Computed values

| Formula | Space group | Case | Method | Remark | Result |
|---|---|---|---|---|---|
| SnHf4Se9Te | Cm | free-standing 2D crystal, thickness of 2 layers | optPBE-vdW | - | ionization energy 5.5 eV |
| UPdSb2 | P4/nmm | neutral Pd interstitial, 32-atom cell | r²SCAN | - | density of states within about 0.4 eV of the Fermi level 0.705 states/eV per atom; spin polarisation near the Fermi level 0.19 %; net spin moment of the cell 0.630 μB; largest spin moment on one atom 2.502 μB |
| Al3Cu2NiY3 | P-62m | - | r²SCAN | - | volume 19 Å³/atom |
| Hf3ZrIn3 | P63/m | - | r²SCAN | - | formation energy -0.2 eV/atom |
| CaMgAsO4F | C2/c | Ge substituting for As, 1 in 4 | PBEsol | - | substitution energy 1.6 eV |
| Ir3CoCu2Al6 | Pmm2 | - | PBEsol | - | density of states within about 0.4 eV of the Fermi level 0.379 states/eV per atom; spin polarisation near the Fermi level -3.22 %; largest spin moment on one atom 0.356 μB |
| Sr2HfS4 | Pbam | (100) surface, 10.9 Å film | r2SCAN+SOC | doubtful: it includes the strain energy of another functional's geometry | surface energy 0.9 J/m2 |
| Ni3Pt | C2/m | (010) slab, film 7.8 angstroms in thickness | HSE06 | doubtful: the cells may be in different spin or electronic states, so their differences needn't come from the stated change | density of states within about 0.2 eV of the Fermi level 0.203 states/eV per atom; spin polarisation near the Fermi level -16.85 %; largest spin moment on one atom 1.189 μB |
| Ga2NP | Cm | neutral gallium-on-phosphorus antisite defect (site 2 of 2), 32-atom host supercell, chemical potentials taken from the elemental phases | r2SCAN+D3(BJ) | doubtful: it includes the strain energy of another functional's geometry | formation energy 2.5 eV |
| PdMg3Ca2 | R-3m | - | PBEsol | - | formation energy -0.3 eV/atom |
| ordered Si0.5Ge0.5 | P-4m2 | substitutional arsenic on the germanium site (next to 4 Si), 1-in-32 replacement | WC | doubtful: it includes the strain energy of another functional's geometry | substitution energy 0.3 eV |
| InAl3N4 | R3m | (11-20) surface, 4.8 Å film | SevenNet-0 (machine-learned potential) | - | surface energy 1.6 J/m2 |
| SnGaAg2Ba | P4/nmm | - | PBEsol | - | density of states within about 0.2 eV of the Fermi level 0.573 states/eV per atom |
| Zr3PdAu2Zn3 | P-62m | neutral Zr vacancy, 27-atom cell | HSE06 | - | density of states within about 0.4 eV of the Fermi level 0.577 states/eV per atom |
| SrS2O6 | R3 | free-standing 2D crystal, 1 layer thick | N12-SX | - | calculated smallest direct gap 7.793 eV |
| Pt3CoTi4Si4 | Pm | neutral titanium-on-platinum antisite defect (site 3 of 3), 24-atom supercell | r2SCAN+SOC | - | density of states within about 0.4 eV of the Fermi level 0.590 states/eV per atom |